formula & case & theory & remark & energy of the corresponding bulk at the same strain with respect to unstrained monoclinic (P21/c) bulk [meV per cation] \\
\hline
a free-standing (101) film of 8 cation layers cut from polar orthorhombic (Pca21) Hf0.5Zr0.5O2 & polar axis c, Hf and Zr in alternate planes, at -3% biaxial strain, bare & LDA on r2SCAN+rVV10 geometries & not checked against measurements & 78.1 \\